Calculated properties

Crystal & Case & Theory & Quadrupole coupling constant C_Q(²⁷Al) [MHz] & Site spin magnetisation (Voronoi-cell integration) [electrons] \\
\hline
aluminum nitride & Zr_Al–O_N center, charge +1, spin 1/2, about Cs symmetry, nucleus: Al with 4 N at 1.86 to 1.93 Å, 2.95 Å from the atom with the most spin, mean of 2 alike & r2SCAN on HSE06 geometries & -5.12 & 0.012 \\
corundum (aluminum oxide) & Tc_Al defect, charge -1, spin 1/2, about C3 symmetry, nucleus: Al with 6 O at 1.84 to 2.02 Å, 2.76 Å from the atom with the most spin, mean of 3 alike & r2SCAN on HSE06 geometries & -1.39 & 0.001 \\